Calculated properties

[PBEsol] Pd4Pt2Ge3 (Amm2) (remark: doubtful: the cell and its end members may not have kept one structure): Pt2Ge–Pd2Ge mixing energy (P-62m endmembers as reference) = -29.43 meV per atom